Calculated properties

formula & system & method & remark & result \\
\hline
an isolated pair of neutral Zr and Hg atoms & lowest electronic state found, head-on collision, by centre-of-mass energy & scalar-relativistic CCSD(T) & not checked against measurements & r_min at 1 eV 2.413 Å; r_min at 3 eV 2.152 Å; r_min at 10 eV 1.838 Å; r_min at 30 eV 1.540 Å; r_min at 100 eV 1.230 Å \\
isolated neutral In–Os diatomic system & lowest electronic state found, head-on collision, by centre-of-mass energy & scalar-relativistic r2SCAN & not checked against measurements; lacks spin-orbit coupling, which matters here & r_min at 1 eV 2.023 Å; r_min at 3 eV 1.929 Å; r_min at 10 eV 1.746 Å; r_min at 30 eV 1.520 Å; r_min at 100 eV 1.239 Å \\
an isolated pair of neutral Ti and Pb atoms & lowest electronic state found, head-on collision, by centre-of-mass energy & scalar-relativistic CCSD(T) & not checked against measurements & r_min at 300 eV 0.895 Å; r_min at 1000 eV 0.652 Å; r_min at 3000 eV 0.464 Å \\
isolated neutral Zn–Xe diatomic system & lowest electronic state found, head-on collision, by centre-of-mass energy & scalar-relativistic PBE0 & not checked against measurements & r_min at 1000 eV 0.648 Å; r_min at 3000 eV 0.4617 Å \\